Calculated properties

Compound, Space group, Case, Functional, Remark, Result
lead zinc tungstate (Pb2ZnWO6), I4/m, -, HSE, -, mean atomic volume 12.8 Å³/atom
platinum dinitride (PtN2), Pa-3, under biaxial strain of -1.5% in the (111) plane, r2SCAN+rVV10, -, electron effective mass 0.46 mₑ
ordered NaTa0.25Nb0.75N2, P-4, -, HSE, -, calculated band gap 3.43 eV
PdNiSn2, P4mm, under biaxial strain of +3% in the (001) plane, LDA, -, average DOS within approximately ±0.2 eV of the Fermi level 0.454 states/eV per atom; ⟨vF⟩ 5.267 10⁵ m/s
LaYbH2O4, Pm, under biaxial strain of -2.4% in the (100) plane, r²SCAN, 4f levels left out, median optical excitation energy 10.42 eV; E_strained − E_unstrained 8.511 meV atom⁻¹; average of the two in-plane principal stresses (tension taken as positive) -4.742 GPa
Ga2SSe2, Cc, -, PET-OMat-S (machine-learned potential), -, Hill-averaged shear modulus GH 18.18 GPa; polycrystalline Young's modulus (Hill) 43.78 GPa; polycrystalline Poisson's ratio ν (Hill average) 0.204; isotropic aggregate VP 3.368 km/s; aggregate shear-wave velocity VS 2.054 km/s; θD^el 229.8 K
K2PbCd2Te4, C2/m, -, r2SCANh, -, calculated minimum direct band gap 2.173 eV
BaCuCrAs2, I-4m2, up-up-down magnetic order, AM05, -, magnetic moment 0.15 μ_B/atom
PdCo6Sn4, P3m1, -, PET-OMat-S (machine-learned potential), without LO-TO splitting, ω_max(Γ) 274 cm^-1
ZrCr2AlC2, P63/mmc, -, AM05, doubtful: it includes the strain energy of another functional's geometry, ΔHf -0.27 eV atom⁻¹
FeTeSe, P2/m, -, PET-OMat-S (machine-learned potential), without LO-TO splitting, ω_max(Γ) 288 cm^-1
Mg2ZnHg3O6, C2/m, -, GGA-PBEsol, -, lowest zone-centre optic mode frequency (negative when imaginary) 78.51 cm^-1
V2NbCu3, P4/mmm, -, rev-vdW-DF2, -, mean atomic volume 13.2 Å³/atom
PtPd3Ge2Si2, P4mm, -, GGA-PBEsol, -, average DOS within approximately ±0.2 eV of the Fermi level 0.273 states/eV per atom
KZnCoH6, P312, at 5 GPa, r²SCAN, -, hole effective mass (harmonic mean over directions) 1.385 mₑ
V2Ir5Mn, Amm2, -, BEEF-vdW, doubtful: it includes the strain energy of another functional's geometry, ΔHf -0.44 eV atom⁻¹
SbP5, Cm, -1.5% biaxial strain in the (001) plane, LDA, -, calculated band gap 0.00 eV
Mn5Au3, P4/mmm, -, GGA-PBEsol, not the ground state, magnetic moment 2.17 μ_B/atom
FePd, Pm-3m, -, EAM (force field), not the ground state, Hill-averaged shear modulus GH 42.70 GPa; polycrystalline Young's modulus (Hill) 118.2 GPa; C11 186.8 GPa; C12 162.1 GPa; C44 91.33 GPa; polycrystalline Poisson's ratio ν (Hill average) 0.384
CaRuO4, I41/a, -, GGA-PBEsol, not the ground state, average DOS within approximately ±0.4 eV of the Fermi level 0.391 states/eV per atom; degree of spin polarisation around EF 17.70 %; highest spin magnetic moment among all atomic sites 0.710 μ_B
Ca3MgGe4O12, Pm, -, rigid-ion Morse (force field), without LO-TO splitting, ω_max(Γ) 952 cm^-1
PdAlF6, C2/m, fixed PdInF6 cell, r2SCAN+rVV10, "doubtful: the average over energy may be far from the value at the Fermi level itself, and can even change the other way", average DOS within approximately ±0.2 eV of the Fermi level 0.668 states/eV per atom
ReTi2S2Se4, P3m1, -, r2SCAN+D3(BJ), -, average DOS within approximately ±0.2 eV of the Fermi level 0.393 states/eV per atom
silver dithionate (AgSO3), P21/m, -, SevenNet-0 (machine-learned potential), doubtful: it relaxed to a cell whose proportions differ from the given one's by over 8%, Hill-averaged shear modulus GH 10.90 GPa; polycrystalline Young's modulus (Hill) 29.70 GPa; polycrystalline Poisson's ratio ν (Hill average) 0.362; isotropic aggregate VP 3.296 km/s; aggregate shear-wave velocity VS 1.531 km/s; θD^el 216.0 K